Simulation summary

Within B3LYP-D4/C-PCM with 12 explicit outer waters, aqueous [TiO(C2H4NO2)(OH)3(H2O)]²⁻ (octahedral, singlet, ligand bound by 1 amine N; ligand, in any protonation state: glycinate) is found to have a mean bond length from Ti to the ligand's amine N of 2.277 Å, a mean bond length from Ti to oxo of 1.684 Å, a mean bond length from Ti to hydroxide of 1.970 Å, a mean bond length from Ti to water of 2.624 Å, a number of hydrogen bonds donated to the outer waters of 2 and a number of hydrogen bonds accepted from the outer waters of 12.